At the r²SCAN+rVV10 level, the Nb<sub>5</sub>N<sub>6</sub>(0001)/InAs(111)A interface (remark: this method failed a lab check: work of separation) shows an ideal work of separation (W<sub>sep</sub>) of 1.56 J/m².